Simulation summary

## activated complex in the gas-phase protolytic reaction between InHF2 and H2 that yields InH2F and HF, singlet PES
ωB97X-D3(BJ) results
In-F distance (breaking bond): 2.16 Å
In-F Mayer bond order (breaking bond): 0.43
H-H distance (breaking bond): 1.01 Å
H-H Mayer bond order (breaking bond): 0.46
In-H distance (forming bond): 1.96 Å
In-H Mayer bond order (forming bond): 0.47